Calculated properties

Compound, Case, Method, Remark, Upward displacement of the F atom at 6.11 fs [angstrom], Upward displacement of the F atom at 12.93 fs [angstrom], Upward displacement of the F atom at 19.49 fs [angstrom], Upward displacement of the F atom at 28.68 fs [angstrom], Upward displacement of the F atom at 39.5 fs [angstrom], Upward displacement of the F atom at 49.66 fs [angstrom]
"F-covered AlN(0001), θ = 0.75 per top Al atom", "recoil ejection of F from the surface, F atom 0.49 Å below the topmost atom, with 2 F-Al bonds to the surface, 8.005 eV recoil along the outward surface normal, 1.00 nm² cell, 0 K, single trajectory", r2SCAN molecular dynamics, the fragment may still share charge with the slab where its flight was stopped, 0.54, 1.07, 1.51, 2.05, 2.58, 3.02